Simulation summary

At the r²SCAN+rVV10 level, AgCo2InTe6 (#166) shows a volume of 24 Å³/atom.